We ran SevenNet-0+D3(BJ) (machine-learned potential) on tetragonal barium titanium oxide (space group P4mm) (under uniaxial strain of +2.4% in the [001] direction) and found that its lowest ω$_{opt}$(Γ) (< 0 if imaginary) is 41.38 cm⁻¹.